## amorphous In-Ga-Zn oxide (In:Ga:Zn = 1:3:2), O atom (bonded to 2 In and 1 Zn; 2.98 Å from the defect) at an O vacancy (charge +2; the missing O was bonded to 2 Ga and 1 Zn; nearest metals Ga at 2.3 Å, Zn at 2.7 Å, Ga at 3.2 Å, Ga at 3.4 Å and Zn at 3.5 Å)
DFT-r2SCAN results
remark: such values missed their lab check; a learned potential made the glass
¹⁷O quadrupolar coupling constant C_Q: 4.44 MHz
electric field gradient asymmetry parameter: 0.15

## surface reaction CH3CH(CH2)NCHCNC(CH2)CH2(ads) + O(ads) → CH3CH(CH)NCHCNC(CH2)CH2(ads) + OH(ads) on Ni(111)
rev-vdW-DF2 results
r(C···H) of the scissile bond in the transition structure: 1.44 Å
length of the forming H-O bond in the transition state: 1.28 Å
ν‡ (magnitude of the imaginary frequency, fixed slab): 1564 cm^-1
Q_ads^TS (Bader, net): -1.89 e
E_ZPE(TS) − E_ZPE(IS): -0.14 eV

## near-interface O vacancy in Al2O3/GaN(0001), in a-Al2O3, 0.8 Å from interface 1 with the Ga face (0001) of GaN, bonded to 2 Al and 1 Ga
DFT-HSE06 results
remark: one site in one model
net spin polarization N↑ − N↓ in charge state 0: 0.00 μB
minimum cross-vacancy Al-Ga distance, q = 0: 2.69 Å

## transition state of the gas-phase reaction HfCp2Cl2 + cyclo[CH2SiH2CH2SiH2] → Hf(CH2SiH2CH2SiH2Cl)Cp2Cl, singlet path; second reactant: a molecular model of a carbosilane ring of two Si; surface modeled: a low-k organosilicate
ωB97X-D3(BJ) results
remark: another of the model's groups binds in the highest saddle, which may lie too low
d(Si–Cl) of the forming bond: 2.25 Å
MBO(Si···Cl) for the bond being formed: 0.73

## bare Mo(110) slab, bis(acetylacetonato)dioxomolybdenum adsorbed on a full inhibitor layer of bis(dimethylamino)dimethylsilane (bound by SiMe2(NMe2)2 → SiC6H17N2* + ½ H2; 2.0 per nm²), less one molecule per cell,, in-plane cell area 1.54 nm²
transition-state theory on rev-vdW-DF2//r²SCAN+rVV10 results
remark: not checked against measurements; with estimated vibrations
Arrhenius activation energy of molecular desorption at 250 °C: 5.15 eV
base-10 logarithm of the rate constant for desorption of the intact molecule in s⁻¹ at 150 °C: -39.2
base-10 logarithm of the rate constant for desorption of the intact molecule in s⁻¹ at 250 °C: -27.4
base-10 logarithm of the rate constant for desorption of the intact molecule in s⁻¹ at 350 °C: -19.5

## reaction Rh(EtCp)(cod)* → Rh(cyclo[C(CHCH3)CHCHCHCH])(cod)* + H* on Rh(111) precovered with 1.3 (EtCp) per nm², 1.57 nm² cell, cod: 1,5-cyclooctadiene
rev-vdW-DF2 results
r(C···H) of the scissile bond in the transition structure: 1.43 Å
ν‡ (magnitude of the imaginary frequency, fixed slab): 797 cm^-1
Q_ads^TS (Bader, net): 0.00 e
E_ZPE(TS) − E_ZPE(IS): -0.18 eV

## gas-phase dissociative ionization e⁻ + hmds → (CH3)3SiN + SiMe3⁺ + 2 e⁻, parent molecule: bis(trimethylsilyl)aminyl radical
B2GP-PLYP-D3(BJ)//ωB97X-D3(BJ) results
remark: not checked against measurements
thermochemical onset at 0 K: 10.54 eV

## α-cristobalite SiO2(101) with 4.9 Si-CH3 per nm², etch step (*O)3Si(CH3) + H2O(g) → (*O)2Si(CH3)(OH) + *OH (H2O breaking the Si-O back bond), A_cell = 1.63 nm²
HSE06-D3(BJ)//r²SCAN+rVV10 results
remark: not checked against measurements
adsorption energy ΔE_ads of the unreacted species (more negative = more strongly bound): -0.32 eV
product energy minus the sum of the isolated reactant energies: 1.08 eV
reaction energy at the most favourable site found (product relative to separated reactants): 0.03 eV

## monoclinic HfO2 (space group P21/c), interstitial O, net spin 1 μB at charge +1 and 0 μB at charge 0
DFT-r2SCAN results
remark: such values missed their lab check
relaxation energy in charge state 0, from the equilibrium geometry of charge state +1: 1.61 eV

## tetragonal lead titanate (space group P4mm), Ru_i
DFT-r2SCAN results
remark: this charge state isn't settled
d_min(Ru–O), q = +3: 1.92 Å
d_min(Ru–O), q = +2: 2.08 Å

## gas-phase reaction BMe3(PMe3) → BMe3 + PMe3
ωB97M(2)//PBE0-D3(BJ) results
remark: this method missed its lab check
enthalpy of bond dissociation at 298 K: 71.8 kJ/mol

## cubic copper (space group Fm-3m), (111) cleavage through a layer of substitutional Os on Cu sites, 4.52 Os atoms/nm² (1 per 4 primitive surface cells), charge-neutral supercell, cleaved between atomic layers 2.06 Å apart
r²SCAN+rVV10 on r²SCAN geometries results
remark: not checked against measurements
change in work of separation per Os solute atom vs. the undoped crystal, without surface relaxation: 0.55 eV
ideal cleavage strength (rigid separation, estimated at the opening where the r2SCAN stress peaks): 27.9 GPa
relative change in maximum cleavage stress with respect to the pristine crystal, estimated at the separation where the r²SCAN traction peaks: 15.9 %

## a free-standing (010) film of 4 cation layers cut from monoclinic (P21/c) Hf0.5Zr0.5O2, Hf and Zr in alternate planes, bare
r²SCAN+rVV10 results
remark: not checked against measurements; the film left that phase as it relaxed, and what it became depends on the search
excess normal force per unit width per face along the 5.11 Å cell edge (positive in tension): 2.05 N/m
excess in-plane normal force per unit width per face perpendicular to the 5.11 Å cell edge (positive in tension): 5.93 N/m
excess shear stress per face along the 5.11 Å cell edge (absolute value): 0.59 N/m

## MgCl2(10-14), reaction Mg* + 2 Cl* + N2H4(g) → Mg vacancy + MgCl2(N2H4)(g) at a top Mg atom (originally bonded to 5 Cl), 1.56 nm² cell
ωB97M-V//r²SCAN+rVV10 results
remark: not checked against measurements
energy of the overall reaction per atom removed: 2.05 eV

## bare Ru(0001) slab, bis(2,4-dimethylpentadienyl)ruthenium adsorbed on a full inhibitor layer of aniline (bound by aniline → C6H6N* + ½ H2; 1.9 per nm²), in-plane cell area 1.57 nm²
transition-state theory on r²SCAN+rVV10 results
remark: not checked against measurements; with estimated vibrations
Arrhenius activation energy of molecular desorption at 250 °C: 1.00 eV
log10 of the attempt frequency for molecular desorption in s⁻¹ at 250 °C: 18.9
base-10 logarithm of the rate constant for desorption of the intact molecule in s⁻¹ at 150 °C: 7.0
base-10 logarithm of the rate constant for desorption of the intact molecule in s⁻¹ at 250 °C: 9.3
base-10 logarithm of the rate constant for desorption of the intact molecule in s⁻¹ at 350 °C: 10.8

## bulk GaAs (F-43m) in which 3.12% of the gallium sites are occupied by cadmium (impurity density 6.9×10²⁰ cm⁻³), periodically repeated neutral dopants, lattice constants fixed at the undoped r2SCAN values, no SOC
TASK on r²SCAN geometries results
remark: not checked against measurements
host-core-aligned shift of the valence band maximum (VBM) with doping: 0.120 eV
valence-band-edge spectral weight after doping: 93 %
Cd-projected weight of the valence-band edge: 3.0 %
dopant-induced CB edge shift (host-core reference): 0.049 eV
spectral weight retained by the conduction band edge: 93 %
cadmium character of the conduction band edge: 0.2 %

## Si(001) channel with Al-doped HfO2/SiO2 as gate dielectric, model's 13 Si atoms bonded to four O in the amorphous SiO2 on the channel's upper face in a stack
PBEsol on HSE06 geometries results
remark: atoms' shifts narrowly missed their lab check; one small model of the interface; the frozen core made Si's shifts 12% too large in test molecules; includes this model's interface dipole
avg. initial-state Si 2p CLS vs. mean BE of interior Si: 1.32 eV
min ΔEB(Si 2p, initial state) relative to the Si interior mean: 0.91 eV
Si 2p ΔBE_max (initial state, vs. Si-interior mean): 1.79 eV

## tetragonal Zr2Cd (space group I4/mmm), structure optimized with r2SCAN
PBEsol + Boltzmann transport with a constant mean free path results
remark: the same calculation in r2SCAN missed its lab check; a component's sign depends on the scattering that is assumed
ordinary Hall coefficient R0 at 295 K in a weak field parallel to a (negative for electron-like carriers): 3.54 ×10⁻¹⁰ m³/C
ordinary Hall resistivity per unit field ρH/B at 295 K for weak B along c (negative for electron-like conduction): -0.818 ×10⁻¹⁰ m³/C
directional mean of the ordinary Hall coefficient for ωcτ ≪ 1 at 295 K (RH < 0 for electrons): 2.09 ×10⁻¹⁰ m³/C

## amorphous In-Zn-O with In:Zn = 2:1, In atom (neighbours O at 2.12, 2.14, 2.15 and 2.23 Å; nearest metal Zn at 3.12 Å; 2.04 Å from the defect) with the most spin in its sphere at an O vacancy (charge +1; the missing O was bonded to 2 In and 1 Zn; nearest metals Zn at 2.0 Å, In at 2.0 Å, In at 2.0 Å, In at 3.6 Å and Zn at 3.6 Å)
LAK on r²SCAN geometries results
remark: a learned potential made the glass; the structure isn't a minimum in HSE06; it may ionize in a larger cell; this form is never the stable one in HSE06
s-orbital spin population in the atom's PAW sphere: 0.143 electrons
α minus β p-electron population in the atom's PAW sphere: 0.097 electrons
net spin of d character in the atom's projector augmented-wave sphere: -0.003 electrons

## gas-phase reaction Al(N(CH3)2)3 → AlH(N(CH3)2)2 + CH3NCH2
r²SCAN+rVV10//PBE0-D3(BJ) results
remark: not checked against measurements
ΔH_rxn at 298 K: 174.3 kJ/mol

## O-vacancy defect in a-In-Ga-Zn-O of metal composition In:Ga:Zn = 2:1:3 (atomic), sample #4 (162 atoms), Fermi level at the CBM, relative to ½O2
DD-PBE0 results
remark: a learned potential made the glass; not checked against measurements; corrected for the glass's own relaxation
E_form,min + E_mig (long-range), charge +2: 3.73 eV

## gaseous AlH3(C2H4)⁻, doublet, anion of: (ethylene)trihydridoaluminium
ωB97X-D3(BJ) results
maximum H-Al-H angle: 111 degrees

## tetragonal P42/nmc phase of ZrO2 with 3.12% of the O sublattice left vacant without charge compensation, coherent with the polar phase's (001) plane at -2% biaxial strain, in its own energetically preferred orientation, Zr32O62 simulation cell
DFT (LDA) results
remark: the same calculation in r2SCAN+rVV10 missed its lab check
average clamped static dielectric constant: 36.6
clamped static out-of-plane κ for a fourfold axis lying in the film plane: 47.1
smallest principal static relative permittivity, strain-clamped: 20.5
intermediate principal static dielectric constant (strain-clamped): 42.0
largest principal static dielectric constant at fixed strain: 47.3

## an adlayer of CH3O on Co(0001), 0.85 nm² cell
rev-vdW-DF2 results
work function Φ at 8.2 nm⁻²: 2.93 eV
mean Bader partial charge summed over each adsorbate, at 8.2 adsorbates per square nanometer: -0.59 e
work function Φ at 9.4 nm⁻²: 2.91 eV
mean Bader partial charge summed over each adsorbate, at 9.4 adsorbates per square nanometer: -0.59 e
work function Φ at 10.6 nm⁻²: 3.01 eV
mean Bader partial charge summed over each adsorbate, at 10.6 adsorbates per square nanometer: -0.58 e